DFT results

compound	method	separation work [J m-2]	shortest film–substrate distance [Å]	interface dipole [eV]
cubic Rb2TeCl6(111) covered by cubic Rb2SnCl6(111)	r2SCAN+rVV10	0.310	3.55	-0.000392
tetragonal AlInP2(112) [zincblende (110)] covered by cubic ScN(100)	r2SCAN+rVV10	0.707	1.95	-1.81